Calculated properties

Calculations on CaCuBi intermetallic (F-43m) with r2SCAN+rVV10 yield a ΔHf of -0.56 eV per atom.
With r2SCAN+U, we obtain for Mn1 O24 P6 Sb2 Ti3 (P1) a ΔHf of -2.51 eV per atom.
Calculations on Sc8CP3S3 (R-3m) with DFT (r2SCAN) yield a ΔHf of -1.67 eV per atom.
With DFT (r2SCAN), we obtain for magnesium palladium titanium sulfide (MgPdTi6S12) (C2/m) a ΔHf of -1.49 eV per atom.
Calculations on barium gallium germanide (Ba2Ga5Ge) (Cmcm) with DFT (r2SCAN) yield a ΔHf of -0.49 eV per atom.
Calculations on Ge1 La6 Si2 (Immm) with DFT (r2SCAN) yield a ΔHf of -0.60 eV per atom.
With r2SCAN+rVV10, we obtain for osmium chloride (OsCl6) (P-31m) a ΔHf of -0.58 eV per atom.
Calculations on ScAgAl2 intermetallic (P4/mmm) with DFT (r2SCAN) yield a ΔHf of -0.35 eV per atom.
Calculations on S12 Si3 Y4 (R3c) with DFT (r2SCAN) yield a ΔHf of -1.62 eV per atom.
Calculations on C28H24HgN2O2S2 (P-1) with r2SCAN+rVV10 yield a ΔHf of -0.08 eV per atom.
With DFT (r2SCAN), we obtain for Ba1 F6 Se1 (R-3m) a ΔHf of -2.58 eV per atom.
Calculations on Ba7Rh2Ag2 intermetallic (P-1) with DFT (r2SCAN) yield a ΔHf of -0.19 eV per atom.
Calculations on As1 Ge1 Te1 (Pnna) with r2SCAN+rVV10 yield a ΔHf of -0.04 eV per atom.
With DFT (r2SCAN), we obtain for Y2ScRu intermetallic (Imm2) a ΔHf of -0.25 eV per atom.
Calculations on Ti7Nb3Ga3Sb3 (P-62m) with DFT (r2SCAN) yield a ΔHf of -0.48 eV per atom.
Calculations on chromium manganese arsenide (CrMnAs2) (Pnnm) with DFT (r2SCAN) yield a ΔHf of -0.44 eV per atom.